1. clean Ru(0001) surface, reaction [C2H5O]* + Hf(NMe2)4 → NMe2* + [C2H5O]Hf(NMe2)3 (Hf(NMe2)4 = tetrakis(dimethylamido)hafnium) at a full inhibitor layer of ethanol (bound by EtOH → C2H5O* + ½ H2; 5.7 per nm²), surface cell area 1.57 nm²: optB88-vdW//r2SCAN+rVV10 (remark: not checked against measurements; from a constrained structure, not a true saddle; the top may be a constrained point on the way into the layer) transition-state energy (relative to the separated reactants) 1.02 eV
2. clean Mo(110) surface, reaction Ru(EtCp)(dmpd) → C14H19Ru* + H* (by C-H scission; Ru(EtCp)(dmpd) = (2,4-dimethylpentadienyl)(ethylcyclopentadienyl)ruthenium), surface cell area 1.12 nm²: r2SCAN+rVV10 (remark: this method missed its lab check on barriers; a lower path may exist) transition-state energy (relative to the separated reactants) -3.24 eV
3. methyl-terminated amorphous SiO2 with residual OH (2.8 Si-CH3 and 1.4 OH per nm²), a model of SiOCH, reaction [C4H10O3P]* + Ru(tmm)(CO)3 → [C4H10O3P]Ru(tmm)(CO)2* + CO (Ru(tmm)(CO)3 = tricarbonyl(trimethylenemethane)ruthenium) at a full inhibitor layer of butylphosphonic acid (bound by BuPO3H2 + OH* → PC4H10O3* + H2O; 0.7 per nm²), surface cell area 1.45 nm²: ωB97M-V//r2SCAN+rVV10 (remark: not checked against measurements; an unconfirmed saddle; one patch of a glass that a learned potential made; the slab may have a lower form) transition-state energy (relative to the separated reactants) 1.27 eV, activation barrier (from the adsorbed state) 1.91 eV
4. amorphous HfO2 with 6.7 OH/nm², reaction [C6H13S]* + Hf(NMe2)4 → NMe2* + [C6H13S]Hf(NMe2)3 (Hf(NMe2)4 = tetrakis(dimethylamido)hafnium) at a full inhibitor layer of hexanethiol (bound by HexSH + OH* → C6H13S* + H2O; 4.2 per nm²), less one molecule per cell,, surface cell area 1.19 nm²: rev-vdW-DF2//r2SCAN+rVV10 (remark: not checked against measurements; from a constrained structure, not a true saddle; one patch of a glass that a learned potential made; the constraint may raise the top) transition-state energy (relative to the separated reactants) 0.77 eV, activation barrier (from the adsorbed state) 1.46 eV
5. fluorinated β-Ga2O3(010), with 11.6 F per nm², ligand transfer F* + Al(CH3)3 → CH3* + AlF(CH3)2, which hands CH3 to a top Ga atom (originally bonded to 3 F and 2 O), 1.37 nm² cell: rev-vdW-DF2//r2SCAN+rVV10 (remark: r2SCAN+rVV10 missed its lab check on barriers; the saddle may be that of another motion; the surface is metastable, as it has a lower form) transition-state energy (relative to the separated reactants) -1.99 eV, reverse barrier (from the adsorbed products) 0.61 eV, overall barrier (largest rise from any state to a later one, desorption included) 1.26 eV
6. clean Cu(111) surface, reaction Ru(dmbd)(CO)3 → Ru(CO)3* + dmbd* (Ru(dmbd)(CO)3 = tricarbonyl(2,3-dimethylbutadiene)ruthenium) at a full inhibitor layer of butylphosphonic acid (bound by BuPO3H2 → PC4H10O3* + ½ H2; 5.4 per nm²), surface cell area 1.48 nm²: r2SCAN+rVV10 (remark: not checked against measurements; a surface atom is drawn up, over an unknown barrier; its electronic state is in doubt; the top may be a constrained point on the way into the layer) transition-state energy (relative to the separated reactants) 3.40 eV
7. bare TiN(100) slab, reaction MoOF4 → MoOF3* + F* at a full inhibitor layer of aniline (bound by aniline → C6H6N* + ½ H2; 4.5 per nm²), less one molecule per cell,, surface cell area 1.78 nm²: r2SCAN+rVV10 (remark: not checked against measurements; from a constrained structure, not a true saddle) transition-state energy (relative to the separated reactants) -3.59 eV, activation barrier (from the adsorbed state) 0.18 eV, shift of the transition-state energy by the inhibitor (inhibited less uninhibited surface, each at its best site) 0.46 eV
8. model native oxide of Mo: a-MoO3, 4.1 OH nm⁻², reaction O-H* + HfCl4 → O-HfCl3* + HCl at a full inhibitor layer of 3-hexyne (bound by hexyne + H* → C6H11*; 2.7 per nm²), less one molecule per cell,, surface cell area 1.46 nm²: r2SCAN+rVV10 (remark: not checked against measurements; a surface atom is drawn up, over an unknown barrier; from a constrained structure, not a true saddle; one patch of a glass that a learned potential made; the products lie above the transition state) transition-state energy (relative to the separated reactants) -0.74 eV, shift of the transition-state energy by the inhibitor (inhibited less uninhibited surface, each at its best site) -0.06 eV